r²SCAN+rVV10 run on bare W(110), surface W atom (bonded to 10 W, and to Mo of the adsorbate; level with the adsorbate-free surface's top heavy atom) beside reacted Mo(NtBu)2(NMe2)2 (split into C10H24MoN3 (on W) and C2H6N (on W)), coverage 0.67 per nm² (remark: other products may be lower) finished: lower end of the W–W bond-length range = 2.68 Å, longest W-W bond distance = 3.29 Å, W–Mo bond length to the adsorbate = 2.66 Å